First-principles data

Task: estimate the rev-vdW-DF2//r2SCAN+rVV10 result for the reaction O-SiMe2(NMe2)* + H2O → O-SiMe2(OH)* + HNMe2 (co-reactant's ligand exchange; following O-H* + SiMe2(NMe2)2 → O-SiMe2(NMe2)* + HNMe2; the grafted Si is bonded to one O of the surface) on amorphous SiO2 with 4.1 OH per nm² (1.45 nm² cell) (remark: r2SCAN+rVV10 missed its lab check on barriers; a higher saddle may lie on the way; one patch of a glass that a learned potential made; the saddle covers only a later part of the step).
Answer: activation energy with respect to the adsorbed reactant 0.74 eV, ΔE<sub>TS</sub> with reactants at infinite separation as reference 0.21 eV, E<sub>b</sub>,rev referenced to the adsorbed products 0.89 eV and overall energy barrier including desorption (largest rise from any state to a later one) 0.74 eV